Calculated properties

The vacancy–aluminum complex (V_N–Al_Ga) in GaN (total magnetic moment 1 μB for q = +2 and 0 μB for q = +1) was studied in r²SCAN (remark: one charge is never the lowest (negative U); the pair isn't bound at some charges; one charge would lose its carrier to a band; this method missed its lab check), where its (2+/+) level relative to the valence band maximum equals -0.07 eV and its (2+/+) level's depth below the conduction band minimum equals 2.44 eV.

RhCl(PF₃)₂ on CH₃-precovered Rh(211) (7.9 CH₃/nm²) (slab area 1.78 × 10⁻¹⁴ cm² per cell) was studied in rev-vdW-DF2 (remark: this method missed its lab check on clean surfaces; the layer rearranges into a higher form than its reference, and a lower one may exist; a pose with a barely broken bond is lower; an adsorbed state may be short-lived; the search may have missed a lower arrangement of the layer), where its energy of adsorption (negative = exothermic) equals -0.95 eV.

A Cl atom (bonded to Al of the surface) of reacted SiMe2Cl2 (split into C2H6ClSi (on O) and Cl (on Al)) on clean (0001) face of Al₂O₃ in the alpha phase (coverage = 0.73/nm2) was studied in HSE06 ΔSCF on r²SCAN+rVV10 geometries (remark: its lab check passed, but had no case like this; other products may be lower), where its E_B(Cl 2p3/2) (adsorbate-free surface E_vac = 0, calibrated to one experimental line) equals 203.00 eV.

Within HSE06 ΔSCF on r²SCAN+rVV10 geometries, a Cl atom (bonded to Si of the surface) of reacted SiH2Cl2 (split into ClH2Si (on N) and Cl (on Si)) on pristine β-Si₃N₄(101̄0) (coverage = 0.76/nm2) (remark: not checked against measurements; other products may be lower) is found to have a Cl 2p3/2 binding energy minus that of Cl bonded to Si in gaseous SiH₂Cl₂ of -1.05 eV.

Within RPBE on r²SCAN+rVV10 geometries, a shorted capacitor of wurtzite ZnO (0001) between O-ended IrO2(101) electrodes (8 cation planes thick, rutile IrO2 strained to fit the film, abrupt single-domain model) (remark: the same calculation in HSE06 missed its lab check; sensitive to spin; a band edge is near the Fermi level in r2SCAN+rVV10, so carriers may spill into the film) is found to have a Φ_n (P pointing away from the interface) of 0.48 eV, an electron Schottky barrier height with polarization pointing toward the interface of -0.16 eV, a Schottky barrier for holes Φ_Bp (P away from the contact) of 0.44 eV and a p-type Schottky barrier with polarisation pointing towards the interface of 1.08 eV.

Within CCSD(T)//ωB97X-D3(BJ), the gas-phase dissociative ionization e⁻ + Ta(OEt)2 → Ta(OEt)⁺ + OEt + 2 e⁻ (remark: not checked against measurements; a ground state's spin is unsure; a structure keeps a stray imaginary mode) is found to have a thermochemical threshold at 0 K of 12.01 eV.

the oxidative attack of H₂O₂ on the Al–P bond of the Al(OH)₂(H₂O)–PH₂ cluster model of AlP in water (with 3 more explicit water molecules and 1 mol dm⁻³ etchant, oxidation in more than one step, not the most favourable route found) was studied in r²SCAN-D4/SMD//B3LYP-D4 (remark: this method missed its lab check; the metal has fewer neighbors than in many solids, so may react far more easily than its film; the metal may hold too few waters; ωB97M-V's barriers on metals are below measured ones), where its effective activation Gibbs energy at 25 °C (maximum rise above the lowest preceding minimum, reactants included) equals 42.7 kJ mol⁻¹.

The vacancy–nitrogen complex (V_Si–Nᵢ) in cubic NiSi₂ (Fm3̄m, no. 225) (in a hole beside the vacant site) was studied in r²SCAN + defect scattering theory (remark: not checked against measurements; the real crystal may never be dilute in its defects), where its residual resistivity increase per at.% of defects, dilute limit equals 37.3 μΩ cm per at.%.

Within HISS, the oxygen-vacancy–fluorine complex near the interface of Al₂O₃-capped GaN(0001) (1.1 Å inside the a-Al₂O₃ layer, measured from interface 1 with the Ga-face (0001) of GaN) (remark: one site in one model; a metastable level in HSE06; includes a wider rearrangement of the stack; the same calculation in HSE06 missed its lab check) is found to have a (+1/0) charge transition level above the VBM of GaN of 4.06 eV.

Within r²SCAN+rVV10//rev-vdW-DF2, the reaction CoCp(CO)2(g) + 1/6 (CH3)2NNH2(g) → Co(s) + CpH(g) + 1/3 HCN(g) + 2 CO(g) (remark: this method missed its lab check, putting depositions too far uphill) is found to have an electronic contribution to the reaction energy of 2.25 eV, a Gibbs free energy of reaction at 200 °C and 1 bar partial pressure of each gas of 0.53 eV, a Gibbs free energy of reaction at 300 °C and 1 bar partial pressure of each gas of 0.21 eV and a Gibbs free energy of reaction at 400 °C and 1 bar partial pressure of each gas of -0.11 eV.

Silicon substituting for sulfur (Si_S) in triclinic ordered GeSe₀.₂₅S₀.₇₅ (P1̄, no. 2) (ordered alloy, Wyckoff position 2i, coordinated by 3 Ge at an average distance of 2.44 Å) was studied in DD-RSH-CAM (remark: this charge state isn't settled), where its minimum Si–S interatomic distance in charge state +4 equals 2.39 angstrom, its off-centre displacement of the Si atom at charge +4 equals 2.05 angstrom, its minimum Si–S interatomic distance in charge state +2 equals 2.24 angstrom, its off-centre displacement of the Si atom at charge +2 equals 0.94 angstrom, its minimum Si–Se interatomic distance in charge state +1 equals 2.43 angstrom and its off-centre displacement of the Si atom at charge +1 equals 0.82 angstrom.

A Zn atom (bonded to 4 O at 1.92 to 2.06 Å) in indium zinc oxide (amorphous, 1 In per 3 Zn) (pristine, quenched model 7) was studied in HSE06 on r²SCAN geometries (remark: such values missed their lab check; a learned potential made the glass), where its ⁶⁷Zn quadrupolar coupling constant C_Q equals -19.7 MHz.

Within RPBE on r²SCAN geometries, the recoil ejection of O from the surface of rearranged form of fluorinated β-Ga2O3(010), with terminal F and bridging F (O recoil perpendicular to and away from the surface, site 3.01 Å below the outermost atom, 4 O–Ga surface bonds, cell area 1.37 nm², 0 K) (remark: not checked against measurements) is found to have a rigid dissociation energy for loss of neutral O (no atoms relaxed) of 7.26 eV.

The reaction AlMe3 → AlMe2* + Me* (dissociative adsorption) on clean Ag(111) (slab model with a 1.15 nm² lateral cell) was studied in rev-vdW-DF2//r²SCAN+rVV10 (remark: not checked against measurements), where its reactant adsorption energy (negative if bound) equals -0.62 eV and its reaction energy ΔE, separated reactants → product equals 0.08 eV.

Within r²SCAN+rVV10, a bilayer of MoSiGeN4 (N-Si-N-Mo-N-Ge-N from the bottom) on WSi2N4 with its upper layer shifted 7/12 of the cell's long diagonal from AbBcBbA AbBcBbA stacking (sites lettered from the bottom, anions in capitals, strained to a common lattice, AbBcBbA BcCaCcB is at 1/3) (remark: not checked against measurements) is found to have an energy relative to AbBcBbA BcCaCcB stacking of 7.45 meV per unit cell, an interlayer distance between facing atomic planes of 3.040 angstrom and a potential step ΔV (upper minus lower vacuum) of -672.8 mV.

one Se atom on free-standing monolayer h-BN with a four-atom hole (one N and its three neighbours) whose 6 rim atoms are replaced by O was studied in HSE06-D3(BJ) on r²SCAN+rVV10 geometries (remark: r2SCAN+rVV10 missed the one such barrier measured; partly strain, at r2SCAN+rVV10's lattice constant), where its transition-state energy E_TS for penetration (isolated-atom reference) equals 1.16 eV and its energy at the highest point of the path through the sheet, relative to an adatom on the pristine sheet equals 1.64 eV.

The tellurium–gallium complex (Te_Si–Ga_Si) in Si (total magnetic moment 0 μB for q = +1 and 1 μB for q = 0) was studied in HSE (remark: depends on the cell's size; such barriers missed their lab check, and real ones can be far lower), where its classical e⁻ capture barrier (CCD curve crossing, q_initial = +1) equals 0.03 eV and its Marcus electron-capture barrier, q = +1 equals 0.02 eV.

Within r²SCAN, an O atom (bonded to 1 In and 3 Zn; 3.91 Å from the defect) at an O vacancy holding two H (charge +2; as one H on metal and a hydroxyl; the missing O was bonded to 3 In and 1 Zn; nearest metals Zn at 1.8 Å, In at 2.2 Å, In at 2.3 Å, In at 2.8 Å and In at 3.0 Å) in indium zinc oxide (amorphous, 1 In per 1 Zn) (remark: not checked against measurements; a learned potential made the glass; without the cell's charged background, about 0.2 eV higher per unit of positive charge; with the core hole its sign may differ) is found to have an O 1s binding energy shift without final-state effects, relative to the O average in the defect-free film of 0.15 eV and a ΔE_B(O 1s, initial state) with respect to the same site in the defect-free cell of 0.05 eV.

Within optB86b-vdW, a 6-layer stack of BN in Ab Bc Ca Ab Ca Bc stacking (sites lettered from the bottom, anions in capitals) (remark: not checked against measurements) is found to have an electrostatic potential offset of layer 2 relative to layer 1 (averaged over each layer's atoms, layers labelled from the bottom) of 163.1 mV, an electrostatic potential offset of layer 3 relative to layer 2 (averaged over each layer's atoms, layers labelled from the bottom) of 147.4 mV, an electrostatic potential offset of layer 4 relative to layer 3 (averaged over each layer's atoms, layers labelled from the bottom) of 140.1 mV, an electrostatic potential offset of layer 5 relative to layer 4 (averaged over each layer's atoms, layers labelled from the bottom) of -141.1 mV and an electrostatic potential offset of layer 6 relative to layer 5 (averaged over each layer's atoms, layers labelled from the bottom) of -163.3 mV.

Within HSE, the hydrogen–calcium complex (Hᵢ–Ca_Hf) in monoclinic HfO₂ (total magnetic moment 1 μB for q = +2 and 0 μB for q = +1) (remark: the same atoms are lower as another defect; the host also self-traps holes; from an extrapolated curve; such barriers missed their lab check, and real ones can be far lower) is found to have a classical hole-capture energy barrier from the crossing of the configuration-coordinate curves, initial charge +1 of 0.16 eV and a non-radiative hole-capture barrier by Marcus theory, starting from charge state +1 of 0.17 eV.

The band of the symmetric C-H stretch of CH3 bonded to three Ru (3 modes per cell) at the reacting site after the step AlMe2* → AlMe* + Me* (earlier: AlMe3 monomer dissociates at its bond to Me) on clean Ru(0001) (computational cell 1.0 nm² in area) was studied in GGA-PBEsol (remark: such values missed their lab check in r2SCAN+rVV10; one Me had left the Al atom beforehand, which the equation doesn't show; the product may have lower forms), where its intensity-weighted mean harmonic frequency equals 2640 cm-1.

A freestanding nanowire (growth direction [21̄1̄0], diameter 0.97 nm) of hexagonal Re (P6₃/mmc, no. 194) (longitudinal transport at 300 K, 14 atoms per period) was studied in RPBE on rescaled r²SCAN geometries (remark: not checked against measurements), where its G_ball (ΔE_F = -0.2 eV) equals 12.7 G₀, its G_ball (ΔE_F = -0.1 eV) equals 13.0 G₀, its G_ball (ΔE_F = +0.1 eV) equals 13.0 G₀ and its G_ball (ΔE_F = +0.2 eV) equals 13.1 G₀.

A Zn atom (bonded to 4 O; 3.40 Å from the defect) at an O vacancy holding one H (charge +1; as H on metal; the missing O was bonded to 4 Zn; nearest metals Zn at 1.9 Å, Zn at 2.0 Å, Zn at 2.2 Å, Zn at 2.3 Å and Zn at 2.7 Å) in indium zinc oxide (amorphous, 1 In per 5 Zn) was studied in r²SCAN (remark: such values missed their lab check; a learned potential made the glass; the sign means little, as η is near 1), where its ⁶⁷Zn quadrupolar coupling constant C_Q equals 21.6 MHz and its electric field gradient asymmetry parameter equals 1.

Within r²SCAN on HSE06 geometries, the oxygen–boron complex (O_N–B_Al) in AlN (charge 0, spin 1/2, about Cs symmetry, nucleus: Al with 4 N at 1.87 to 1.90 Å, 4.82 Å from the atom with the most spin, mean of 2 alike) is found to have an aluminum-27 nuclear quadrupole coupling eQV_zz/h of 2.21 MHz and a Voronoi atomic spin population ρ of 0.005 electrons.